Calculated properties

1. Sr<sub>2</sub>Ca<sub>2</sub>P<sub>2</sub>S (space group I4/mmm, tetragonal): DFT-PBEsol (remark: doubtful) average electronic part of the relative permittivity 8.863, long-wavelength refractive index n<sub>∞</sub> averaged over polarisation directions 2.977
2. Ba<sub>2</sub>MgCaSe<sub>4</sub> (space group P2/m, monoclinic): r2SCAN+D3(BJ) computed bandgap 2.15 eV
3. Li<sub>2</sub>TlPO<sub>4</sub> (space group I-42m, tetragonal): r2SCAN+D3(BJ) V/N 12.4 Å³ per atom
4. Lu4NO3 (space group Pm-3m): OFR2 V/N 12.7 Å³ per atom
5. InAl<sub>3</sub>P<sub>3</sub>As (space group Amm2, orthorhombic), pressurized to 0.5 GPa: DFT-r2SCAN (remark: without LO-TO splitting) ω<sub>max</sub>(Γ) 421 1/cm
6. SrHfF6 (space group Fm-3m), started as Fm-3m: r2SCAN+D3(BJ)-ATM average electronic part of the relative permittivity 1.823, long-wavelength refractive index n<sub>∞</sub> averaged over polarisation directions 1.350, birefringence n<sub>∥</sub> − n<sub>⊥</sub> relative to the optic axis 0.000
7. HfNbZn<sub>2</sub> (space group Fm-3m, cubic): DFT-PBEsol density of states within about 0.2 eV of the Fermi energy 1.045 states/eV per atom, ⟨v<sub>F</sub>⟩ 2.469 10⁵ m/s, direction-averaged Drude plasma frequency 3.695 eV, mean ρ<sub>0</sub> × λ over crystal directions 10.58 10⁻¹⁶ Ω m²
8. Nb<sub>2</sub>MoPt (space group P4/mmm, tetragonal), constrained to the Nb<sub>2</sub>MoCu lattice: DFT-PBEsol density of states within about 0.2 eV of the Fermi energy 0.887 states/eV per atom, ⟨v<sub>F</sub>⟩ 3.974 10⁵ m/s, direction-averaged Drude plasma frequency 5.808 eV, ħω_p,ab 5.417 eV, Drude ħω_p (c-axis component) 6.520 eV, mean ρ<sub>0</sub> × λ over crystal directions 7.087 10⁻¹⁶ Ω m²
9. Ca3Zn5O8 (space group P3m1): SOGGA V/N 13.7 Å³ per atom
10. ZnAlGaSe<sub>3</sub>Te (space group P1, triclinic): DFT-HSE06 computed min. direct gap 2.572 eV
11. Nb<sub>4</sub>CuIn (space group I422, tetragonal): SevenNet-0 (machine-learned potential) (remark: without LO-TO splitting) ω<sub>max</sub>(Γ) 219 1/cm
12. Li<sub>2</sub>AgBiCl<sub>6</sub> (space group R3, rhombohedral): DFT-r2SCAN a 6.673 Å, cell parameter along the c axis 18.06 Å, crystal density 3.888 g/cm^3, average nearest-neighbor distance 2.552 Å
13. Lu<sub>4</sub>Pd<sub>3</sub>PtBi<sub>4</sub> (space group P-43m, cubic): DFT-r2SCAN formation energy -1.00 eV atom⁻¹
14. KIrSe<sub>2</sub> (space group R3m, rhombohedral): TM V/N 22.7 Å³ per atom
15. BaZn<sub>2</sub>AgGa (space group I4mm, tetragonal): PET-OMAD-S (machine-learned potential) elastic stiffness coefficient c<sub>44</sub> 19.06 GPa, highest Gamma-point phonon wavenumber of the calculated cell 174.0 1/cm, mixing energy relative to BaZn<sub>3</sub>Ga and BaAg<sub>3</sub>Ga in the I4mm structure -2.859 meV atom⁻¹, VRH Poisson's ratio 0.364, isotropic aggregate V<sub>P</sub> 3.271 km/s, polycrystalline transverse sound velocity 1.514 km/s
16. Y<sub>3</sub>LuGa<sub>3</sub>B (space group Cm, monoclinic): DFT-r2SCAN (remark: doubtful: the cell and its end members may not have kept one structure) mixing energy relative to Y<sub>3</sub>LuB<sub>4</sub> and Y<sub>3</sub>LuGa<sub>4</sub> in the Cm structure 132.5 meV atom⁻¹